Compound; Space group; Functional; Remark; Frequency of the lowest Γ-point optical mode (negative values denote imaginary frequencies) [1/cm]
Ga3ZnCo4; #166; DFT-PBEsol; -; 130.2
SnCdRb2Te4; #121; PET-OMAD-S (machine-learned potential); -; 35.30
HgCu2GeS2Te2; #42; MACE-MPA-0 (machine-learned potential); -; 26.11
Pb5S3SeTe; Imm2; DFT-PBEsol; -; -31.46
Sc4PtAu2Zn; R-3m; DFT-PBEsol; -; 30.46
CoZrMg; #63; MACE-MPA-0 (machine-learned potential); doubtful: it relaxed to a cell whose proportions differ from the given one's by over 8%; 81.52
InTi2Hf3; #65; PET-OMAD-S (machine-learned potential); -; 93.62
Ti2MoGe2Si4; C222; PET-OMat-S (machine-learned potential); -; 130.0
CuPt2Co; #139; DFT-PBEsol; -; 108.9
Fe3V2Si; #194; DFT-PBEsol; -; 103.5
BNbO4; #216; DFT-PBEsol; -; 36.26
La2Pt2Au; P4/mbm; PET-OMAD-S (machine-learned potential); -; 14.72